Simulation summary

Compound, Case, Method, Remark, log10 of the uptake selectivity for W(110) over SiO₂ (ratio of rates) at 150 °C, log10 of the uptake selectivity for W(110) over SiO₂ (ratio of rates) at 250 °C, log10 of the uptake selectivity for W(110) over SiO₂ (ratio of rates) at 350 °C
clean W(110) vs. amorphous SiO₂ with 4.1 OH/nm², "initial uptake of HfCl4 after the inhibitor p-toluidine (100 Pa; a layer with a one-molecule gap in each cell wherever it stays), P_prec = 10 Pa", transition-state theory on rev-vdW-DF2//r2SCAN+rVV10 (no better than guessing on published processes), "this method missed its lab check on sticking probabilities; first steps on ideal surfaces, not a film's selectivity; one patch of a glass that a learned potential made; the slab has a lower form; this approach missed its lab check on selectivity; uptake on W(110) may be too high", 0.1, 0.4, 1.0